r²SCAN+rVV10 run on Mg2ZrBr6 (space group P-3m1, trigonal) finished: mass density = 4.42 g/cc, decomposition energy ΔE_d (compound minus competing phases) = 79 meV atom⁻¹, crystal binding energy relative to isolated atoms = 3.61 eV atom⁻¹, total density of states (TDOS) at E_F = 0.14 per eV per atom
r²SCAN+rVV10 run on Na2HgS2 (space group C2/m, monoclinic) finished: mass density = 4.29 g/cc, decomposition energy ΔE_d (compound minus competing phases) = 23 meV atom⁻¹, crystal binding energy relative to isolated atoms = 2.73 eV atom⁻¹
r²SCAN run on Fe5Co3 (space group P4/mbm, tetragonal) finished: mass density = 8.31 g/cc, decomposition energy ΔE_d (compound minus competing phases) = -1 meV atom⁻¹, crystal binding energy relative to isolated atoms = 4.87 eV atom⁻¹, total density of states (TDOS) at E_F = 0.25 per eV per atom
r²SCAN run on Cs2AuSb (space group Cmcm, orthorhombic) finished: mass density = 5.70 g/cc, decomposition energy ΔE_d (compound minus competing phases) = -41 meV atom⁻¹, crystal binding energy relative to isolated atoms = 2.47 eV atom⁻¹